First-principles data

## pristine W(110), one impact of a neutral 50 eV Ar atom, perpendicular incidence, nominal impact point 0.1 Å from the midpoint of the top layer's widest interatomic gap, incidence axis 1.57 and 1.73 Å from W atoms in that layer, Ts = 0 K, depth zero at the host's topmost atom and increasing into the bulk
r²SCAN molecular dynamics results
remark: one trajectory, not a mean
Ek(slab) after 0.8 fs: 0.00 eV
Ek(slab) after 5 fs: 0.00 eV
Ek(slab) after 9.2 fs: 0.00 eV
Ek(slab) after 13.4 fs: 0.00 eV
Ek(slab) after 17.8 fs: 0.02 eV
Ek(slab) after 22.4 fs: 0.39 eV

## Si(100)-(2×1), with one F on each dimer atom, one impact of a neutral 35 eV Ar atom, incident along the normal, aimed at a point 0.1 Å from the highest atom, which is F, on a line that passes 0.11 Å from F 1.5 Å above the top and 0.60 Å from Si at the top, slab at 0 K, depths below the host's highest atom, negative above it
r²SCAN molecular dynamics results
remark: one trajectory, not a mean
Ek(slab) after 66.1 fs: 19.46 eV
Ek(slab) after 105 fs: 10.40 eV
Ek(slab) after 188.7 fs: 10.10 eV
Ek(slab) after 272.4 fs: 9.42 eV
Ek(slab) after 353.4 fs: 8.31 eV
Ek(slab) after 437.4 fs: 8.36 eV